Simulation summary

Ca2DyO3 (P-3m1) by PBEsol → DOS near EF (about ±0.2 eV) 0.907 states/eV per atom, spin polarization near EF -84.52 %, maximum atom-resolved spin moment 4.528 μB
ordered MoAs0.5P0.5 (Imm2) by BEEF-vdW → DOS near EF (about ±0.2 eV) 0.700 states/eV per atom, average electron speed at the Fermi level 3.338 10⁵ m/s
Fe2 Mn1 Ni1 (P4/mmm), at 2.5 GPa by AM05 (remark: doubtful: it relaxed to a cell whose proportions differ from the given one's by over 8%) → DOS near EF (about ±0.2 eV) 1.724 states/eV per atom, average electron speed at the Fermi level 2.243 10⁵ m/s, spin polarization near EF 29.84 %, maximum atom-resolved spin moment 1.103 μB
Sn3InN (Pm-3m) by HISS → DOS near EF (about ±0.2 eV) 0.390 states/eV per atom
C40 VSi2 (P6222), +2% biaxial strain in the (11-20) plane by LDA → DOS near EF (about ±0.2 eV) 0.614 states/eV per atom, strain energy 14.38 meV/atom, ⟨σ∥⟩ (tension positive) 8.973 GPa
V2MoRe (F-43m) by r²SCAN → DOS near EF (about ±0.2 eV) 0.460 states/eV per atom, average electron speed at the Fermi level 5.870 10⁵ m/s
MoPt3 (R-3m) by LDA+SOC → DOS near EF (about ±0.2 eV) 0.911 states/eV per atom
La4Sc4SeS (C2/m) by r²SCAN → DOS near EF (about ±0.2 eV) 1.741 states/eV per atom
BaPtSb2 (P2/m), on the lattice of BaPtAs2 by BEEF-vdW → DOS near EF (about ±0.2 eV) 0.169 states/eV per atom, average electron speed at the Fermi level 6.662 10⁵ m/s
Hf1 Mo1 Rh1 Zr1 (P4mm), at 6 GPa by HSE06 → DOS near EF (about ±0.2 eV) 0.604 states/eV per atom, average electron speed at the Fermi level 4.334 10⁵ m/s
ordered Sn0.5Ge2.5C (R3m), +1.5% biaxial strain in the (0001) plane, other dimensions held by PBEsol → DOS near EF (about ±0.2 eV) 0.102 states/eV per atom, strain energy 4.602 meV/atom, ⟨σ∥⟩ (tension positive) 2.535 GPa
cubic Laves phase TiCo2 by MS1 → DOS near EF (about ±0.2 eV) 1.335 states/eV per atom